First-principles data

diamond cubic Si (space group Fd-3m), Au on Si's site next to Sn on Si's site, charge +1, spin 1, about C3v symmetry, nucleus: Si with 4 Si at 2.36 to 2.37 Å, 5.73 Å from the atom with the most spin, mean of 3 alike by PBEsol on HSE06 geometries (remark: the ground state is unsure; the isotropic part lacks core polarization) -> isotropic HFCC of ²⁹Si -4.98 MHz, ²⁹Si dipolar hyperfine coupling T (A∥ = a$_{iso}$ + 2T) -1.51 MHz